formula, symmetry, system, theory, result
intermetallic NiAu(100) surface, "P4/nmm, tetragonal", 11.3 Å thick, GGA-PBEsol, net spin moment 0.29 μB per atom
calcium bismuth oxide CaBi₂O₆, "P3̄1m, trigonal", "(112̄0) surface, 5.5 Å thick", LDA, ionisation energy 7.45 eV
magnesium silver aluminum sulfide Mg₂AgAlS₄, "I4̄2m, tetragonal", -, MACE-MPA-0 (machine-learned potential), average volume per atom 22.4 Å3/atom
CaPd₂GeSi, "P4/nmm, tetragonal", "neutral Ge-on-Pd antisite (4-fold site), 40 atoms per supercell", HSE06, density of states N(E) averaged over approximately EF ± 0.4 eV 0.334 states/eV per atom